Computed values

orthorhombic MgSnO2 (Imma, #74), -2.4% strain applied along the [010] axis / LAK (remark: doubtful) / hole eff. mass (directional harmonic avg.) 0.859 m_0